Calculated properties

Within TASK, substitutional Zn on an Hf site near the amorphous HfO2/amorphous InGa3Zn2O8 interface (z = 0.9 Å into a-HfO2 (z = 0 at interface 2), bonding neighbors: 6 O) (remark: one site in one model; involves a charge at which the stack's own anions bond to each other; the same calculation in HSE06 missed its lab check) is found to have an effective correlation energy U (charge -1) of -0.18 eV.
one N atom replacing one O atom in amorphous In-Ga-Zn oxide (In:Ga:Zn atomic ratio 4:1:1) (O site, originally CN = 3 with r(O–In) = 2.04, 2.09, 2.12 Å) was studied in DD-PBE0 (remark: a learned potential made the glass; not checked against measurements, and a related check on crystals missed; a single hole may be bound too weakly; one site in one model), where its effective correlation energy U equals 0.18 eV.
a Ga vacancy near the SiO2 interface on both polar faces of Al0.25Ga0.75N (d = 3.9 Å from interface 2 into Al0.25Ga0.75N, (000-1) N-face of Al0.25Ga0.75N abutting SiO2, NN: 4 N) was studied in HISS (remark: one site in one model; the defect moves or rebonds away from this site; not converged with the cell's size; a broken-symmetry spin state; the same calculation in HSE06 missed its lab check), where its effective correlation energy U (charge +2) equals 0.38 eV.
O interstitial near the amorphous ZrO2/amorphous Al2O3 interface (amorphous ZrO2 layer, 5.3 Å away from interface 1, bonded to 3 zirconium atom(s) when the charge is +2 and 3 when it is -2) was studied in r²SCAN (remark: one site in one model; the defect moves or rebonds away from this site; not converged with the cell's size; its depth differs with its charge; the same calculation in HSE06 missed its lab check), where its effective correlation energy U (charge +1) equals -0.38 eV.
an O vacancy near the SiO2/4H-SiC(1-100) interface (z = 2.0 Å into a-SiO2 (z = 0 at interface 1), bonding neighbors: 2 Si) was studied in r²SCAN (remark: one site in one model; a nearby site is lower; a lower state of another sort isn't counted; the carrier is trapped on other atoms nearby; the same calculation in HSE06 missed its lab check), where its effective correlation energy U (charge -1) equals 1.11 eV.
a silicon vacancy (V_Si) in the vicinity of the Si(111)-SiO2 interface (1.5 Å on the Si side of interface 2, site bonded to 4 Si atoms) was studied in r²SCAN (remark: one site in one model; a nearby site is lower; a lower state of another sort isn't counted; includes a wider rearrangement of the stack; the carrier is trapped on other atoms nearby; the same calculation in HSE06 missed its lab check), where its effective correlation energy U (charge -1) equals 0.65 eV.
interstitial hydrogen near the interface of a HfO2/SiO2 stack on Si0.75Ge0.25(001) strained to the Si lattice (0.3 Å into the amorphous SiO2 from interface 4, the lower (001) face of Si0.75Ge0.25 against SiO2, bonded to 1 O at charge +1, bonded to 1 Si at charge -1) was studied in HISS (remark: one site in one model; its rebonding leaves an atom further out short of a bond; not converged with the cell's size; its depth differs with its charge; the same calculation in HSE06 missed its lab check), where its effective correlation energy U (charge 0) equals -1.78 eV.
an O vacancy near the interface of Al2O3/SiO2 on Si(001) (2.2 Å into the amorphous SiO2 from interface 3, the second interface of SiO2 with Al2O3, at a site bonded to 1 Al + 1 Si) was studied in TASK (remark: one site in one model; the same calculation in HSE06 missed its lab check), where its effective correlation energy U (charge +1) equals -1.10 eV.
interstitial O near the interface of a-SiO2 on a-InGaZnO4 (interface model 2) (6.3 Å into the amorphous InGaZnO4 from interface 2, bonded to 1 Ga + 1 In + 1 Zn at charge +2, bonded to 1 Ga + 1 In + 1 Zn at charge -2) was studied in HISS (remark: one site in one model; the defect moves or rebonds away from this site; its depth differs with its charge; the same calculation in HSE06 missed its lab check), where its effective correlation energy U (charge 0) equals 1.19 eV.
Within r²SCAN, substitutional Cu on an Ga site near the amorphous Al2O3/amorphous InGa3Zn2O8 interface (z = 0.4 Å into a-InGa3Zn2O8 (z = 0 at interface 1), bonding neighbors: 4 O) (remark: one site in one model; not converged with the cell's size) is found to have an effective correlation energy U (charge -1) of 0.86 eV.
a silicon vacancy (V_Si) in the vicinity of the Si(111)-Si3N4 interface (7.0 Å on the Si side of interface 1, site bonded to 4 Si atoms) was studied in r²SCAN (remark: one site in one model; the same calculation in HSE06 missed its lab check), where its effective correlation energy U (charge +1) equals 0.14 eV and its effective correlation energy U (charge 0) equals 0.76 eV.
Within r²SCAN, a gallium vacancy near the interface of Al2O3 with the (110) surface of In0.5Ga0.5As (interface 1 (Al2O3 on the upper (110) face of In0.5Ga0.5As), 5.0 Å into In0.5Ga0.5As, bonded to 4 As) (remark: one site in one model; the defect moves or rebonds away from this site; not converged with the cell's size; the same calculation in HSE06 missed its lab check) is found to have an effective correlation energy U (charge 0) of -0.09 eV and an effective correlation energy U (charge -1) of -0.36 eV.
Within HISS, interstitial H near the interface of amorphous Al2O3 on ZnO(11-20) (within amorphous Al2O3, 1.8 Å off interface 1, attached to 1 O in charge state q = +1, to 1 Al in charge state q = -1) (remark: one site in one model; not converged with the cell's size; the same calculation in HSE06 missed its lab check) is found to have an effective correlation energy U (charge 0) of -3.98 eV.
Ge on Hf's site near the interface of amorphous HfO2 on amorphous SiO2 (0.1 Å into the amorphous HfO2 from interface 2, at a site bonded to 7 O) was studied in HISS (remark: one site in one model; not converged with the cell's size; the same calculation in HSE06 missed its lab check), where its effective correlation energy U (charge 0) equals 3.91 eV.
Within HSE06, Fe on Ga's site near the interface of amorphous Al2O3 on amorphous InGaZnO4 (0.4 Å into the amorphous InGaZnO4 from interface 2, at a site bonded to 5 O) (remark: one site in one model) is found to have an effective correlation energy U (charge 0) of 1.78 eV.
an O vacancy near the a-Al2O3/monolayer-MoS2 interface (z = 5.3 Å into a-Al2O3 (z = 0 at interface 2), bonding neighbors: 3 Al) was studied in HISS (remark: one site in one model; a nearby site is lower; a lower state of another sort isn't counted; not converged with the cell's size; a lower structure may be missing; the same calculation in HSE06 missed its lab check), where its effective correlation energy U (charge +1) equals -1.31 eV.
a W vacancy near the interface of amorphous HfO2 on monolayer WSe2 (3.2 Å into the monolayer WSe2 from interface 1, at a site bonded to 6 Se) was studied in r²SCAN+rVV10 (remark: one site in one model; the defect moves or rebonds away from this site; not converged with the cell's size; the same calculation in HSE06 missed its lab check), where its effective correlation energy U (charge +3) equals 0.43 eV.
Within HISS, a Ge dangling bond (backed by three Ge) near the interface of SiO2 on Ge(001) (0.7 Å into the Ge from interface 1) (remark: one site in one model; the same calculation in HSE06 failed its lab check on Si and SiC) is found to have an effective correlation energy U (charge 0) of 0.55 eV.
Within HSE06, interstitial hydrogen near the interfaces of a Hf0.5Zr0.5O2/SiO2 bilayer dielectric on Si(001) (in amorphous SiO2, 0.7 Å from interface 1 (SiO2 on the top Si(001) surface), bonded to 2 Si for q = +1 and 1 Si for q = -1) (remark: one site in one model; its rebonding leaves an atom further out short of a bond; not converged with the cell's size; its depth differs with its charge; this method missed its lab check) is found to have an effective correlation energy U (charge 0) of -0.10 eV.
an O vacancy near the interface of HfO2/SiO2 on Si(110) (1.2 Å into the amorphous SiO2 from interface 1, the upper (110) face of Si against SiO2, at a site bonded to 2 Si) was studied in HSE06 (remark: one site in one model; the defect moves or rebonds away from this site; a charge may be bound only by the small cell; this method missed its lab check), where its effective correlation energy U (charge -1) equals 0.19 eV.
interstitial-type O defect near the interface of an orthorhombic Hf0.5Zr0.5O2(100) layer on non-crystalline SiO2 (1.2 Å past interface 1 into the amorphous SiO2, for q = +2 bound to 1 O + 1 Si, for q = -2 bound to 1 Hf + 1 Si) was studied in HSE06 (remark: one site in one model; includes a wider rearrangement of the stack; the defect moves or rebonds away from this site; its depth differs with its charge; this method missed its lab check), where its effective correlation energy U (charge +1) equals 1.12 eV and its effective correlation energy U (charge 0) equals 0.96 eV.
Within HSE06, an Al-vacancy defect near the interface of pseudomorphically strained Al0.25Ga0.75N on GaN(0001) (Al0.25Ga0.75N side of interface 2, which is the N-polar (000-1) face of GaN, 3.5 Å in, 4 N nearest neighbours) (remark: one site in one model; this method missed its lab check) is found to have an effective correlation energy U (charge -1) of 0.39 eV and an effective correlation energy U (charge -2) of 0.40 eV.
Within HSE06, interstitial hydrogen near the interfaces of a ZrO2/SiO2 bilayer dielectric on Si(001) (depth 2.4 Å in the amorphous ZrO2, from interface 2 (the first interface between SiO2 and ZrO2), 1 O neighbours in charge state +1, 2 Zr in charge state -1) (remark: one site in one model; the H stays a proton, with its electrons on the stack's own atoms; not converged with the cell's size; this method missed its lab check) is found to have an effective correlation energy U (charge 0) of -1.08 eV.
a Ga vacancy near the Si3N4 interface on both polar faces of Al0.25Ga0.75N (Al0.25Ga0.75N side of interface 1 (metal face (0001), against Si3N4), 5.8 Å deep, coordinated by 4 N) was studied in HISS (remark: one site in one model; the same calculation in HSE06 missed its lab check), where its effective correlation energy U (charge -1) equals 0.59 eV and its effective correlation energy U (charge -2) equals 0.49 eV.